- cubic Y2O3 (Ia-3), Al on Y's site next to a vacancy of O, charge -1, spin 1/2, on the Y site with 6 O at a mean 2.28 Å, about C1 symmetry, nucleus: Y with 5 O at 2.18 to 2.34 Å, 4.12 Å from the atom with the most spin: HSE06 (remark: hardly checked against measurements for such a metal; the orbital term is left out, and may be large; the isotropic part lacks core polarization) isotropic ⁸⁹Y hyperfine coupling a -76.2 MHz, axial ⁸⁹Y hyperfine coupling b (A∥ = a + 2b) -5.51 MHz